Calculated properties

compound, symmetry, case, method, remark, result
amorphous Ga-Zn-O with Ga:Zn = 2:1, -, "O atom (neighbours Ga at 1.86 Å (which has 4 O), Zn at 2.01 Å (4 O), Zn at 2.06 Å (4 O), Zn at 2.15 Å (4 O); 2.42 Å from the defect) at an O vacancy (charge +2; the missing O was bonded to 2 Ga and 1 Zn; nearest metals Zn at 1.9 Å, Ga at 2.5 Å, Ga at 2.8 Å, Ga at 2.8 Å and Ga at 3.2 Å), broadening = 1 eV, energy calibrated to expt. ZnO peak", LAK with a full core hole on r²SCAN geometries, not checked against measurements; a learned potential made the glass, peak absorption cross section at the oxygen K edge (1st peak out of 3) 1.14 Mb; O K-edge absorption cross section at the 2nd of 3 peaks 1.11 Mb; peak absorption cross section σ_peak at the oxygen K edge (3rd peak out of 3) 0.53 Mb
adsorbed SiH₃Cl on Si-terminated Mo₃Si(110) carrying 5.9 pre-adsorbed I per nm², -, surface cell area 1.35 nm², rev-vdW-DF2, this method missed its lab check on clean surfaces; it binds differently on the clean surface, weakening of adsorption relative to the clean surface (positive if weaker) 1.35 eV
tetragonal germanium dioxide, -, "cobalt on the germanium site, charge 0, spin 1/2, about D2h symmetry, nucleus: Ge with 6 O at 1.87 to 1.92 Å, 3.42 Å from the atom with the most spin, mean of 4 alike", hybrid DFT (HSE06), the isotropic part lacks core polarization, a_iso(⁷³Ge) -0.91 MHz; uniaxial part (A∥ − A_iso)/2 of the Ge-73 hyperfine tensor -0.05 MHz
amorphous In2O3, -, "O atom (neighbours In at 2.11 Å (which has 5 O), In at 2.15 Å (5 O), In at 2.19 Å (6 O)), defect-free, quenched sample 7, 1 eV broadening, energy scale calibrated to ZnO's measured peak", r²SCAN with a full core hole, such values missed their lab check; a learned potential made the glass, "O K-edge absorption threshold (taken at a cross-section of 0.25 Mb) 531.07 eV; normalized first moment of the O K-edge XAS spectrum over 528–548 eV 538.39 eV; X-ray absorption peak energy Ep (O K edge, 1st of 2 peaks) 532.8 eV; O K-edge photoabsorption peak location (no. 2 of 2) 537.0 eV"
amorphous In-Zn-O with In:Zn = 1:1, -, "O atom (bonded to 2 In and 2 Zn; 3.29 Å from the defect) at interstitial H (charge -1; as H on metal; nearest metals Zn at 1.6 Å, Zn at 1.7 Å, In at 3.3 Å, Zn at 3.5 Å and In at 3.6 Å)", DFT (r2SCAN), such values missed their lab check; a learned potential made the glass; usually not the lowest form at this charge, electric quadrupole coupling constant C_Q of the O-17 nucleus 2.93 MHz; quadrupolar asymmetry 0.46
formation of neutral [Ba(H₂SiO₄)(H₂O)₈] and H⁺ from the [Ba(H₃SiO₄)(H₂O)₈]⁺ cation in water, -, "ligand, in any protonation state: silicate", PBE0-D3(BJ)/SMD//B3LYP-D4 with 12 explicit outer waters, the same calculation in ωB97M-V/SMD missed its lab check; the method's mean absolute error on like measurements is 2.2 log units, −log₁₀ Ka (T = 25 °C) 8.1
"initially bare Cu(100), after adsorbing 15.8 S per nm²", -, "removal of one surface atom as Cu(g), 1.01 nm² cell", r²SCAN+rVV10, "not checked against measurements; a rebuilt layer, which a real surface needn't reach; an upper bound", "ΔE_rem (minimum over sites found, any ligands supplied by the surface) 4.32 eV"
bare 2×2 adatom–rest-atom reconstructed (111) face of Si, -, "surface Si atom (bonded to 4 Si, and to S of the adsorbate; level with the adsorbate-free surface's top heavy atom) beside intact adsorbed EtSH, surface coverage 0.65 nm⁻²", r²SCAN ΔSCF on r²SCAN+rVV10 geometries, "its lab check passed, but had no case like this; the real surface's full reconstruction is left out; at best metastable, as a reacted form is lower", "Si 2p3/2 BE (vs. E_vac of the adsorbate-free surface, one-point calibration to experiment) 104.96 eV; Si 2p3/2 core-level shift with respect to the substrate line 0.88 eV; Si 2p3/2 XPS shift due to initial-state effects, measured from the substrate's own peak 1.03 eV; relaxation contribution to the Si 2p3/2 chemical shift with respect to the substrate peak -0.15 eV"
gaseous Ti(NMe2)3(OSiH3)⁻, -, "doublet, anion of: tris(dimethylamido)(siloxo)titanium", ωB97X-D3(BJ), -, ZPVE 7.402 eV
zinc blende gallium phosphide, #216, "cadmium-nitrogen pair (Cd_Ga–N_P), charge -1, atom: Ga with 1 N at 1.99 Å and 3 P at 2.39 to 2.42 Å, 2.0 Å from the defect", r²SCAN ΔSCF, "such values missed their lab check, which had only other elements; one k-point can split like atoms by about 0.3 eV", Ga 2p core-level shift relative to the perfect crystal -0.15 eV; Ga 2p initial-state CLS vs. defect-free bulk -0.30 eV; final-state contribution to the Ga 2p core-level shift relative to the perfect crystal 0.15 eV
hafnium oxide (HfO₂), #29, "nitrogen on the oxygen site, O site, CN = 3 (Hf), d_avg = 2.10 Å, M = 0 μB (q = +3), 1 μB (q = +2)", DD-r²SCAN, it has rearranged away from the named sites; a lower electronic state was found; such values missed their lab check, "E(q = +3, Req of q = +2) − E(q = +3, Req of q = +3) 2.37 eV; E(q = +2, Req of q = +3) − E(q = +2, Req of q = +2) 4.13 eV"
TS for the homogeneous vapor-phase exchange of ligands that converts SiBr₄ and TiCl₄ into SiBr₃Cl and TiBrCl₃, -, singlet reaction channel, ωB97X-D3(BJ), -, magnitude of the imaginary wavenumber 54 1/cm; Hirshfeld charge of the first reactant fragment 0.00 e
amorphous Al₂O₃ with 7.2 OH/nm², -, "reaction O-H* + Si2Cl6 → O-Si(SiCl3)Cl2* + HCl (first ligand exchange; SiCl3 = trichlorosilyl), 1.11 nm² surface cell", transition-state theory on ωB97M-V//r²SCAN+rVV10, r2SCAN+rVV10 missed its lab check on barriers; a higher saddle may lie on the way; one patch of a glass that a learned potential made; other bonds change too, log10 of the rate constant in s⁻¹ from the adsorbed state at 100 °C 10.1; log10 of the rate constant in s⁻¹ from the adsorbed state at 200 °C 10.6; log10 of the rate constant in s⁻¹ from the adsorbed state at 300 °C 11.0; log10 of the rate constant in s⁻¹ from the adsorbed state at 400 °C 11.2
amorphous indium gallium zinc oxide with an atomic ratio of In:Ga:Zn = 1:1:4, -, "Zn atom (bonded to 4 O; 3.72 Å from the defect) at interstitial H (charge -1; as H on metal; nearest metals Zn at 1.7 Å, In at 2.0 Å, Zn at 2.8 Å, In at 3.3 Å and Zn at 3.4 Å)", DFT (r2SCAN), "not checked against measurements; a learned potential made the glass; usually not the lowest form at this charge; without the cell's charged background, about 0.2 eV higher per unit of positive charge; with the core hole its sign may differ", "initial-state Zn 1s core-level shift (CLS) from the mean Zn binding energy in the defect-free film 0.04 eV; Zn 1s binding energy shift in the initial-state approximation, relative to the same atom without the defect 0.03 eV"
β-silicon carbide, -, "gallium on the carbon site, +1 charge state with 2 unpaired e⁻, excluding scattering by free carriers", r²SCAN + T-matrix and Boltzmann transport, "this method missed its lab check on dopants that give free carriers; the defect's scattering is probably a little low; leaves out scattering by the defect's spin or reorientation; may not be converged in the phonon mesh; rough, as it's largely extrapolated to long waves; rough, as its electronic state depends on the k-points", phonon thermal conductivity at 300 K and a defect density of 1 × 10²¹ cm⁻³ 57.4 W/mK
adsorbate-free AlN(10-10), -, "ordered monolayer of the phosphonic acid C11H25O4P (R-PO(OH)2 → RPO3H* + H*, R = 11-hydroxyundecyl, H* on a surface anion)", BEEF-vdW on rev-vdW-DF2 geometries, "not checked against measurements; a small difference, which magnifies errors; at one density or more, protons moved, so the layer isn't quite the equation's product; at one density or more, the molecules pull a cation off the surface, and may etch it", differential reaction energy per molecule from 3.24 to 4.32 molecules/nm² (negative = favorable) -2.9 eV
amorphous In-Ga oxide (In:Ga = 2:1), -, "O atom (of a hydroxyl; neighbours In at 2.11 Å (which has 5 O), Ga at 2.18 Å (5 O), In at 2.29 Å (5 O); H at 0.978 Å; 0.98 Å from the defect) at interstitial H (charge -1; as a hydroxyl; nearest metals Ga at 2.5 Å, In at 2.6 Å, In at 2.7 Å, Ga at 2.8 Å and In at 3.5 Å)", LAK ΔSCF on r²SCAN geometries, "a learned potential made the glass; it may ionize in a larger cell; metals trap two of the electrons, and in HSE06 such forms are almost never as stable as charge +1; without the cell's charged background, about 0.2 eV higher per unit of positive charge", "EB(O 1s) − ⟨EB(O 1s, defect-free film)⟩ 1.66 eV"
monoclinic zirconia, -, "scandium on the zirconium site, charge +1, spin 1, about C1 symmetry, nucleus: O with 3 Zr at 2.05 to 2.22 Å, 4.08 Å from the atom with the most spin", r²SCAN on HSE06 geometries, "a lower, rearranged state exists; in a test radical the isotropic part was over 25% off the all-electron value", a_iso(¹⁷O) -11.4 MHz; electron–nuclear dipolar coupling constant T for ¹⁷O (A∥ = A_iso + 2T) -9.60 MHz
amorphous Ga₂O₃, -, "Ga atom (bonded to 5 O; to 6 O without the defect; 1.86 Å from the defect) at an O vacancy (charge +2; the missing O was bonded to 3 Ga; nearest metals Ga at 1.9 Å, Ga at 1.9 Å, Ga at 2.0 Å, Ga at 3.1 Å and Ga at 3.2 Å)", LAK on r²SCAN geometries, such values missed their lab check; a learned potential made the glass, ⁷¹Ga quadrupole coupling constant (C_Q) 19.3 MHz
m-ZrO₂(010) with TiN(001) top and bottom electrodes and 5.5 additional O atoms per nm², -, added C atom (bonded to 2 O at 1.27 to 1.30 Å and 1 N at 1.32 Å; 1.3 Å outside the electrode's outer plane) at interstitial C (1.3 Å outside the electrode's outer plane) in a stack, r²SCAN ΔSCF, atoms' shifts narrowly missed their lab check; one small model of the interface; the oxide's binding energies are probably too high, "C 1s core-electron binding energy (CEBE) from the Fermi level, with one-line calibration to experiment 288.20 eV"
periclase (magnesium oxide), -, "nitrogen-sodium pair (N_O–Na_Mg), 0 charge state, total spin 1, close to C2v", r²SCAN on HSE06 geometries, -, sum of Mg atomic spin populations 0.04 electrons; sum of N atomic spin populations 1.50 electrons; sum of Na atomic spin populations 0.02 electrons; sum of O atomic spin populations 0.44 electrons
wurtzite zinc oxide, -, "lithium-vacancy pair (Li_Zn–Va_O), charge 0, spin 1/2, about Cs symmetry, nucleus: O with 4 Zn at 1.94 to 1.99 Å, 1.94 Å from the atom with the most spin, mean of 2 alike, the lower in isotropic coupling's size of 2 such", r²SCAN on HSE06 geometries, this charge is never the stable one; in a test radical the isotropic part was over 25% off the all-electron value, a_iso(¹⁷O) -15.6 MHz; electron–nuclear dipolar coupling constant T for ¹⁷O (A∥ = A_iso + 2T) -3.53 MHz
gas-phase dissociative ionization e⁻ + CoCp(CO)(SMe2) → Co(CO)(SMe2) + Cp⁺ + 2 e⁻, -, -, B2GP-PLYP-D3(BJ)//ωB97X-D3(BJ), not checked against measurements; the double hybrid and the other functionals disagree; a ground state's spin is unsure; spin-contaminated; an electronic state is unsure, 0 K thermochemical threshold energy 12.89 eV
bare Ge(100) p(2×2) surface with tilted dimers, -, "C atom (in CH3; bonded to 3 H, and to Ge of the surface; one of 2 alike) of the adsorbed product of the step InMe2* → InMe* + Me* (earlier: InMe3 dissociates at its bond to Me), surface coverage 0.78 nm⁻²", r²SCAN ΔSCF on r²SCAN+rVV10 geometries, not checked against measurements; the product may have lower forms, C 1s core-level shift relative to C bonded to 3 H and In in gas-phase InMe3 -0.71 eV; initial-state C 1s binding energy shift vs. C bonded to 3 H and In in gas-phase InMe3 1.11 eV; final-state component of the C 1s XPS shift relative to C with 3 H and In neighbors in gaseous trimethylindium -1.82 eV
surface formed by adsorbing HBr on bare rutile TiO₂(110) at an areal density of 7.8 nm⁻², -, "removal of one surface atom as TiBr4(g), 1.15 nm² surface cell", rev-vdW-DF2//r²SCAN+rVV10, "not checked against measurements; a rebuilt layer, which a real surface needn't reach; an upper bound; sensitive to the slab's thickness", "ΔE_rem (minimum over sites found, any ligands supplied by the surface) 1.86 eV"
HfSiO4, I41/amd, "Cu on Hf's site, net spin 4 μB at charge +1 and 3 μB at charge 0", HISS, the same atoms are lower as another defect; the spin is unsure; a lower electronic state was found; such values missed their lab check, "E(q = +1, Req of q = 0) − E(q = +1, Req of q = +1) 1.45 eV; Huang–Rhys factor in charge state +1, starting from the geometry of charge state 0 41; effective vibrational energy ħΩ of the charge +1 state along the +1/0 configuration coordinate 30 meV; E(q = 0, Req of q = +1) − E(q = 0, Req of q = 0) 1.48 eV; Huang–Rhys factor in charge state 0, starting from the geometry of charge state +1 41; effective vibrational energy ħΩ of the charge 0 state along the +1/0 configuration coordinate 31 meV"
Ag segregant at the Ti-terminated Ru(0001)/TiN(111) coincidence interface, -, "one solute per 1.01 nm² of interface, lattice-matched at 16:13 surface cells with a 13.9° twist, mismatch strain of 0.3% and 0.3% taken up by TiN", RPBE, "the same calculation in r2SCAN missed its lab check; an idealized interface, with no sites tried inside the TiN; the conductor would break within itself first", "change in ideal work of separation per segregant atom, Rice-Wang thermodynamic model, segregant on the Ru fracture surface (negative if embrittling) -1.40 eV"
hexagonal wurtzite BeO, -, "stress-free, uniform polarization reversal through the layered hexagonal structure", DFT-LDA, -, "½ΔP on switching, c-axis component 126.5 μC/cm²"
(101) face of α-cristobalite (SiO₂) bearing 4.9 single silanols (≡Si–OH) per square nanometre, -, "reaction O-Ti(C5H5)(NMe2)2* + H2O → O-Ti(C5H5)(NMe2)(OH)* + HNMe2 (co-reactant's ligand exchange; following O-H* + TiCp(NMe2)3 → O-Ti(C5H5)(NMe2)2* + HNMe2; the grafted Ti is bonded to one O of the surface), 1.63 nm² supercell", HSE06-D3(BJ)//r²SCAN+rVV10 with a ωB97M-V cluster correction, r2SCAN+rVV10 missed its lab check on barriers; a higher saddle may lie on the way; a lower path may exist, transition-state energy above the adsorbed reactants 1.02 eV; barrier height measured from the separated reactants 0.26 eV; reverse energy barrier from the product state before desorption 0.71 eV
one Se atom on free-standing graphene with a single C vacancy whose 3 rim atoms are replaced by N, -, at the TS for diffusion through the layer, rev-vdW-DF2 on r²SCAN+rVV10 geometries, bonds of the sheet break open, net spin moment 1 μ_B
amorphous Ga-Zn-O with Ga:Zn = 1:5, -, "O atom (bonded to 1 Ga and 3 Zn; 3.60 Å from the defect) at an O vacancy holding one H (charge -1; as H on metal; the missing O was bonded to 4 Zn; nearest metals Zn at 1.6 Å, Zn at 1.8 Å, Zn at 2.1 Å, Zn at 2.3 Å and Zn at 3.1 Å)", DFT (r2SCAN), "such values missed their lab check; a learned potential made the glass; it may ionize in a larger cell; metals trap two of the electrons, and in HSE06 such forms are almost never as stable as charge +1", electric quadrupole coupling constant C_Q of the O-17 nucleus 3.71 MHz; quadrupolar asymmetry 0.30
amorphous indium gallium zinc oxide with an atomic ratio of In:Ga:Zn = 10:1:1, -, "In atom (neighbours O at 2.05, 2.06, 2.11, 2.15 and 2.30 Å; nearest metal In at 3.30 Å; 3.4 Å from the defect) at interstitial H (charge +1; as a hydroxyl; nearest metals Ga at 2.4 Å, In at 2.6 Å, In at 2.8 Å, In at 2.9 Å and Zn at 3.2 Å)", HSE06 ΔSCF on r²SCAN geometries, "not checked against measurements; a learned potential made the glass; includes a lasting rearrangement of the glass; without the cell's charged background, about 0.2 eV higher per unit of positive charge", "EB(In 3d) − ⟨EB(In 3d, defect-free film)⟩ -0.12 eV"